Computed values

rev-vdW-DF2 predicts that H2 on CH2CHCH2/Ir(211) at a precoverage of 1.8 CH2CHCH2/nm² (1.09 nm² cell) (remark: it may split as it lands) has a H-H bond length within the adsorbate of 0.75 Å.